Simulation summary

* Zr$_{3}$GeO$_{8}$ (space group I-42m), Pb$_{Ge}$, 1 in 4: PBEsol substitution energy E$_{sub}$ 3.6 eV
* L12 TiAl$_{3}$ (space group Pm-3m), Ir$_{Al}$, 1 in 24: PBEsol substitution energy E$_{sub}$ -2.1 eV
* Mg$_{2}$Cd$_{4}$Se$_{5}$Te (space group P1), As$_{Se}$ (site 5 of 5), 1 in 20: r²SCAN substitution energy E$_{sub}$ 2.5 eV
* Pt$_{3}$CuAl$_{8}$ (space group C2/m), Pb$_{Pt}$ (site 2 of 2), 1 in 9: TM (remark: doubtful: it includes the strain energy of another functional's geometry) substitution energy E$_{sub}$ 3.2 eV
* Hg$_{7}$Se$_{2}$Te$_{5}$ (space group P1), Sb$_{Hg}$ (site 5 of 7), 1 in 14: r2SCAN+D3(BJ)-ATM substitution energy E$_{sub}$ 1.4 eV
* PbSe2 (space group I4/mcm), Sb substituting for Se, 1 in 16: PBEsol substitution energy E$_{sub}$ 0.8 eV
* beta-Mg$_{2}$Si, Sn$_{Si}$, 1 in 16: r²SCAN substitution energy E$_{sub}$ 0.0 eV
* TiTaIr$_{2}$ (space group P4/mmm), Nb$_{Ta}$, 1 in 8: HSE06 substitution energy E$_{sub}$ 0.0 eV
* MgCN$_{2}$ (space group R-3m), Na$_{Mg}$, 1 in 16: PBEsol substitution energy E$_{sub}$ 2.8 eV
* Zr$_{5}$GeSb$_{3}$ (space group P6$_{3}$/mcm), Ga$_{Ge}$, 1 in 4: HSE06 substitution energy E$_{sub}$ 0.2 eV
* Ti4Co7Ge6 (space group Im-3m), Mn substituting for Ti, 1 in 8: r²SCAN (remark: doubtful: it includes the strain energy of another functional's geometry) substitution energy E$_{sub}$ 1.6 eV
* MgLa2SnO6 (space group R-3), Ba substituting for La, 1 in 6: HSE06 (remark: doubtful: it includes the strain energy of another functional's geometry) substitution energy E$_{sub}$ 4.8 eV
* OsHCl$_{6}$ (space group C2/m), Ir$_{Os}$, 1 in 4: HSE06 (remark: doubtful: it includes the strain energy of another functional's geometry) substitution energy E$_{sub}$ 0.8 eV
* ordered InAs$_{0.5}$Sb$_{0.5}$ (space group I-42d), S$_{As}$, 1 in 8: optB88-vdW substitution energy E$_{sub}$ -0.5 eV
* Pd$_{2}$Te$_{2}$SeS, B$_{Se}$ in a sheet, 1 in 4: PET-MAD-S 1.6 (machine-learned potential) (remark: doubtful: it includes the strain energy of another functional's geometry) substitution energy E$_{sub}$ 2.4 eV
* HgZn$_{7}$SeTe$_{7}$ (space group Pm), Sb$_{Te}$ (site 3 of 7), 1 in 14: HSE06 (remark: doubtful: it includes the strain energy of another functional's geometry) substitution energy E$_{sub}$ 1.5 eV
* Cd$_{5}$HgS$_{6}$ (space group P2), N$_{S}$ (next to 4 Cd), 1 in 12: HSE06 (remark: doubtful: it includes the strain energy of another functional's geometry) substitution energy E$_{sub}$ 4.7 eV
* CaAgRhH$_{6}$ (space group F-43m), Ir$_{Rh}$, 1 in 4: SCAN (remark: doubtful: it includes the strain energy of another functional's geometry) substitution energy E$_{sub}$ -0.5 eV
* Fe5Al8 (space group I-43m), Sb substituting for Al (12-fold site), 1 in 16: r²SCAN (remark: doubtful: it includes the strain energy of another functional's geometry) substitution energy E$_{sub}$ 2.4 eV
* Mg$_{7}$In (space group Fm-3m), Ga$_{In}$, 1 in 8: PET-OMat-S (machine-learned potential) substitution energy E$_{sub}$ 0.0 eV
* Sr$_{2}$Ir$_{4}$InGe$_{3}$ (space group C222), Si$_{Ge}$ (4-fold site), 1 in 9: HSE06 (remark: doubtful: it includes the strain energy of another functional's geometry) substitution energy E$_{sub}$ -0.2 eV
* Ta2Cr (space group I4/mmm), Sb substituting for Cr, 1 in 9: r2SCAN+rVV10 substitution energy E$_{sub}$ 0.3 eV
* Rh$_{2}$NiAl (space group P4/mmm), Fe$_{Al}$, 1 in 8: MACE-MPA-0 (machine-learned potential) substitution energy E$_{sub}$ 2.2 eV
* W$_{3}$MoS$_{2}$Te$_{6}$ (space group Pmm2), Nb$_{W}$ (site 3 of 3), 1 in 6: r²SCAN (remark: doubtful: it includes the strain energy of another functional's geometry) substitution energy E$_{sub}$ -1.1 eV
* Rb$_{2}$NaScBr$_{6}$ (space group I4/m), I$_{Br}$ (2-fold site), 1 in 30: r²SCAN substitution energy E$_{sub}$ 0.7 eV
* ScHf$_{2}$Zr$_{4}$Ti (space group P4/mmm), Mg$_{Ti}$, 1 in 4: r²SCAN substitution energy E$_{sub}$ -0.2 eV
* Ni$_{3}$Ga$_{7}$ (space group Im-3m), Fe$_{Ni}$, 1 in 12: r²SCAN substitution energy E$_{sub}$ 1.7 eV
* Nb4Rh5As5 (space group I-4), Se substituting for As (8-fold site), 1 in 15: rev-vdW-DF2 (remark: doubtful: it includes the strain energy of another functional's geometry) substitution energy E$_{sub}$ 0.3 eV
* Mg$_{3}$Pd$_{4}$Sb (space group R-3m), Bi$_{Sb}$, 1 in 4: HSE06 substitution energy E$_{sub}$ 0.7 eV
* wurtzite BeO (space group P63mc), Ge substituting for Be, 1 in 36: TM (remark: doubtful: it includes the strain energy of another functional's geometry) substitution energy E$_{sub}$ 7.7 eV
* HfSn2PtSe8 (space group P3m1), Ga substituting for Sn (site 1 of 2), 1 in 6: LDA (remark: doubtful: it includes the strain energy of another functional's geometry) substitution energy E$_{sub}$ 0.2 eV
* PtAl8 (space group I4/mmm), Ni substituting for Pt, 1 in 8: MACE-MPA-0 (machine-learned potential) substitution energy E$_{sub}$ 1.1 eV